r2SCAN+rVV10 run on In2PbCl2Br2 in C2/m, +2.4% biaxial strain in the (001) plane finished: effective mass of electrons = 0.53 m₀